DFT results

| formula | space group | system | method | remark | result |
|---|---|---|---|---|---|
| In3Se2S | Cm | - | PBE+D3(BJ) | - | theoretical smallest direct gap 0.444 eV |
| TiN | #225 | in the unit cell of ZrN | DFT-PBEsol | without LO-TO splitting | top optical phonon 257 cm⁻¹ |
| Hg$_3$In$_2$S$_6$ | #156 | +2% strain applied along the [11-20] axis | rev-vdW-DF2 | - | volume 25.4 Å³ per atom |
| L10 PdZn | P4/mmm | -1.6% uniaxial strain along [001] | PET-MAD-S 1.6 (machine-learned potential) | without LO-TO splitting | top optical phonon 199 cm⁻¹ |